harmonic transition-state theory on r2SCAN+rVV10//rev-vdW-DF2 run on the reaction CCCCC* → CCC* + C2* on Si-terminated C54-TiSi2(111) (remark: the same calculation in rev-vdW-DF2 missed its lab check on barriers; the surface itself rearranges; a much lower path may exist) finished: base-10 logarithm of the forward reaction rate constant in s⁻¹ at 200 °C = -0.3, base-10 logarithm of the forward reaction rate constant in s⁻¹ at 300 °C = 2.2, base-10 logarithm of the forward reaction rate constant in s⁻¹ at 400 °C = 4.0, base-10 logarithm of the per-site reverse rate constant in s⁻¹ at 300 °C and unit coverages = 6.3
harmonic transition-state theory on RPBE//rev-vdW-DF2 run on CH3C(O)CHC(CH2)O(ads) → CH3C(O)CHCCH2(ads) + O(ads) on Al3Sc(111) with mixed Al/Sc termination finished: base-10 logarithm of the forward reaction rate constant in s⁻¹ at 200 °C = 5.1, base-10 logarithm of the forward reaction rate constant in s⁻¹ at 300 °C = 6.3, base-10 logarithm of the forward reaction rate constant in s⁻¹ at 400 °C = 7.2, base-10 logarithm of the per-site reverse rate constant in s⁻¹ at 300 °C and unit coverages = -5.2